{"compound": "SrY2Ir2", "space_group": "I4/mmm", "method": "r2SCAN", "number of 4d electrons per yttrium atom in filled states": 2.1, "mean energy of the filled yttrium 4d states measured from the Fermi level [eV]": -1.86, "number of 5d electrons per iridium atom in filled states": 8.3, "mean energy of the filled iridium 5d states measured from the Fermi level [eV]": -2.16}